Simulation summary

Q: What does r²SCAN give for monoclinic Cd2Be in #15?
A: The calculated electronic band gap is 0.00 eV.

Q: What does revPBE give for a sheet of PdNb2S6 in C2/m (1 layer)?
A: The electronic density of states near the Fermi level (within about 0.2 eV) is 0.167 states/eV per atom.

Q: What does PBE give for Ag2BrCl in P4/mmm?
A: The volume per atom is 23.5 Å^3/atom.

Task: estimate the PBE result for substitutional boron on the silicon site in rhombohedral ordered Ge0.875Si0.125 in #146 (1 out of 4) (remark: doubtful: it includes the strain energy of another functional's geometry).
Answer: energy of substitution 0.72 eV